At the r2SCAN+rVV10 level, a surface O atom (bonded to Si, and to Si of the adsorbate; 0.1 Å above the adsorbate-free surface's top heavy atom) beside the adsorbed product of the step O-SiH2(SiH3)* + O3 → O-SiH(SiH3)(OOOH)* (earlier: Si3H8 binds at O-H and loses SiH3 as SiH4) on silanol-terminated SiO$_2$ (α-cristobalite, (101) face) with 4.9 single ≡Si–OH sites per nm² (θ = 0.61 nm⁻²) (remark: the product may have lower forms) shows an internuclear distance of the oxygen-silicon bond of 1.61 Å and an interatomic distance of the O-Si bond (substrate to adsorbate) of 1.63 Å.